Simulation summary

Mg$_{5}$SSe$_{4}$ (space group Immm) | AK13 | computed band gap 3.4 eV
Al$_{4}$PAs$_{3}$ (space group R3m), (0001) in-plane biaxial strain of +1% | r2SCAN meta-GGA | strain component in the direction normal to (0001) -0.481 %
Cs$_{2}$TlCl$_{3}$ (space group Immm) | HSE06 hybrid DFT | θ$_{D}$^el 124.5 K
Ba$_{3}$SeTe$_{2}$ (space group Immm) | DFT-LDA | computed band gap 1.5 eV
Cu$_{2}$SiS$_{2}$Te (space group Imm2), at 12 gigapascals | r2SCAN+D3(BJ)-ATM+SOC | computed direct band gap 1.191 eV
In4AsP3 (space group Pm-3m) | r2SCAN meta-GGA (remark: without LO-TO splitting) | highest Γ-point phonon frequency 246 cm^-1
HfTiAg (space group P4/nmm) | MS2 | electronic density of states near the Fermi level (within about 0.2 eV) 0.680 states/eV per atom
Zr$_{2}$ZnGa (space group P4/mmm) | MACE-MPA-0 (machine-learned potential) | shear modulus (VRH average) 44.10 GPa | Hill-averaged Young's modulus 115.7 GPa | elastic stiffness coefficient c$_{11}$ 135.1 GPa | elastic stiffness coefficient c$_{12}$ 75.83 GPa | elastic stiffness coefficient c$_{13}$ 87.99 GPa | elastic stiffness coefficient c$_{33}$ 157.3 GPa
W$_{3}$Pt (space group P2/m) | r2SCAN meta-GGA | volume per atom 16 Å³ per atom
BaTa$_{2}$As$_{2}$O$_{11}$ (space group R$\bar{3}$m) | SG4 | computed band gap 2.8 eV
CsFeF$_{6}$ (space group R$\bar{3}$m) | r2SCAN meta-GGA | volume per atom 17 Å³ per atom
AlZrIn6 (space group P4/mmm) | r2SCAN meta-GGA | formation energy per atom -0.1 eV atom⁻¹
FeIr2Cd3 (space group P4/mmm) | BEEF-vdW (remark: not the ground state) | volume per atom 17 Å³ per atom
HfSn$_{2}$O$_{6}$ (space group P$\bar{3}$1m), uniaxially strained by +2.4% along [0001] | rev-vdW-DF2 | minimum optical phonon frequency ω$_{min}$ at the Γ point (imaginary modes negative) 98.39 cm^-1
SrCaO2 (space group I41/amd) | DFT-LDA | direction-averaged optical dielectric constant 3.875 | directionally averaged long-wavelength refractive index 1.968 | Δn (n$_{e}$ − n$_{o}$) 0.001
IrNiPb$_{4}$ (space group P4/mmm) | GGA-PBEsol | elastic stiffness coefficient c$_{33}$ 139.5 GPa | elastic stiffness coefficient c$_{44}$ 15.86 GPa | Voigt-Reuss-Hill Poisson ratio ν$_{VRH}$ 0.371 | longitudinal acoustic velocity (polycrystalline average) 3.010 km s⁻¹ | shear sound speed (polycrystalline) 1.363 km s⁻¹ | θ$_{D}$^el 160.1 K
MgTiSe$_{3}$ (space group R$\bar{3}$) | PET-OMat-S (machine-learned potential) | minimum optical phonon frequency ω$_{min}$ at the Γ point (imaginary modes negative) 67.19 cm^-1
trigonal barium disilicide (space group P$\bar{3}$m1), +1.5% biaxial strain in (0001), no Poisson relaxation | GGA-PBEsol | (ρλ)_ab 18.37 10⁻¹⁶ Ω m² | ρ$_{0}$ × λ (∥ c) 26.47 10⁻¹⁶ Ω m² | strain energy E$_{s}$ 5.239 meV/atom | half-trace of the in-plane stress tensor (compression negative) 2.105 GPa
WMn2Ga (space group P4/mmm) | GGA-PBEsol | magnetic moment 0.1 μB/atom
CuZn$_{2}$Si (space group Pmm2) | GGA-PBEsol | formation energy per atom 0.1 eV atom⁻¹
Mg$_{3}$In$_{2}$O$_{6}$ (space group R3m) | GGA-PBEsol | average electron effective mass 0.29 m_e
ThSF$_{2}$ (space group Pmmn) | SevenNet-0+D3(BJ) (machine-learned potential) | minimum optical phonon frequency ω$_{min}$ at the Γ point (imaginary modes negative) 58.30 cm^-1
NbMoRu (space group P4/nmm) | GGA-PBEsol | volume per atom 16 Å³ per atom
W$_{3}$TaN$_{4}$ (space group Pm) | r2SCAN+SOC | computed band gap 0.0 eV